Calculated properties

Compound & Symmetry & Functional & Remark & Energy of mixing from CuCl and CuBr in the F-43m structure [meV/atom] \\
\hline
Cu4BrCl3 & P-43m & HSEsol & doubtful: it includes the strain energy of another functional's geometry & 3.361 \\